First-principles data

According to r²SCAN on r²SCAN+rVV10 geometries, a surface Al atom (bonded to 3 O and Cl; 2.1 Å below the surface's top heavy atom; one of 7 alike) of chlorinated α-Al2O3(0001), with 5.1 terminal Cl and 5.1 bridging OH per nm² has a Bader effective charge of aluminum in the ground state of 2.46 e and a Bader charge of Al with the core hole (hole charge included) of 2.87 e.